With LC-ωPBE-D3(BJ)/SMD//B3LYP-D4, we obtain for the aqueous cleavage of the W-O bond of WO2(OH)-OWO2OH (a cluster model of WO3) by OH⁻ (no further explicit waters, etchant at 1 mol/L, hydrolysis) (remark: this method missed its lab check; the change with temperature is unreliable; the metal has fewer neighbors than in many solids, so may react far more easily than its film; the metal may hold too few waters; with so few waters the separated reactants lie too high, so the etchant seems too reactive; ωB97M-V's barriers on metals are below measured ones; forms with a further bridge, which can be much lower, were left out) a log10 k (Eyring, per bond, k in s⁻¹, 80 °C, 1 M etchant) of 10.0.
With LC-ωPBE-D3(BJ)/SMD//B3LYP-D4, we obtain for the aqueous cleavage of the Si-O bond of Si(CH(CH3)2)(OH)2-OSiH3 (a cluster model of a low-k film or a silane's monolayer) by HF2⁻ (3 further explicit waters, etchant at 1 mol/L, associative path) (remark: this method missed its lab check; the change with temperature is unreliable) a log10 k (Eyring, per bond, k in s⁻¹, 80 °C, 1 M etchant) of 0.4.